TlCaSCl (R3m, rhombohedral), atomically thin sheet, N = 3 layers by optB88-vdW (remark: doubtful) -> work function 7.1 eV
AlBNP (Pmc21), Ga substituting for B, 1 in 8 by r²SCAN+SOC -> energy of substitution 0.2 eV